First-principles data

[r2SCAN+rVV10] Ca5 F5 O7 W1 Y1(111) surface (space group #1): surface energy = 0.81 J/m^2
[r²SCAN] Hf4 N10 Sc2 Ta1 Ti1 (space group #8): total magnetic moment per atom = 0.00 μB/atom
[HSE] B1 La1 O3 (space group #11): calculated band gap = 5.33 eV
[HSE] LiMgCl3 (space group R3c): calculated direct gap E_g^dir = 6.81 eV
[r2SCAN+rVV10] S2 Ta1 (space group #190): barrier height for layer gliding = 0.19 meV/Å^2, energy barrier for interlayer sliding at the more resistant gap if two exist = 0.19 meV/Å^2
[a hydrogen-like model (on r2SCAN+rVV10's band mass)] Be5 Sb2 Te4 (space group #141), Li_Be defect (remark: a hydrogen-like estimate): acceptor level above the VBM = 0.14 eV, distance of the deepest charge transition level from the closer band edge = 0.14 eV
[learned potential, on a structure that it relaxed and DFT didn't] N6 Pd8 Zr9(0001) surface (space group #155): E_ads(H) from an ML potential on its own relaxed geometry without DFT relaxation = -0.19 eV, MLIP adsorption energy of OH at the MLIP-relaxed geometry, without DFT relaxation = 0.87 eV, machine-learning force field (MLFF) ΔE_ads(H) − ΔE_ads(OH) after MLFF relaxation with no DFT refinement = -1.06 eV
[r2SCAN+rVV10] Cl1 H1 O1 Yb1 (space group #186): ΔH_f = -2.32 eV per atom